compound, system, functional, remark, ΔE_ads for the molecularly adsorbed state (negative = stable) [eV]
a-HfO₂ with a surface OH coverage of 6.7 per nm², "ZrCl4 adsorbed on a full inhibitor layer of (dimethylamino)trimethylsilane (bound by SiMe3(NMe2) + H* → SiC3H9* + C2H7N; 2.5 per nm²), 1.19 nm² cell", ωB97M-V//r2SCAN+rVV10, not checked against measurements; one patch of a glass that a learned potential made, -1.55